Computed values

Cs₂LiCeBr₆ (space group Fm3̄m) | r2SCAN+U | centroid of the occupied Br 4p PDOS (E_VBM = 0): -2.37 eV